Simulation summary

| formula | space group | functional | density of states within about 0.4 eV of the Fermi energy [states/eV per atom] |
|---|---|---|---|
| Ti5PtZn2 | C2/m, No. 12 | r2SCAN | 1.093 |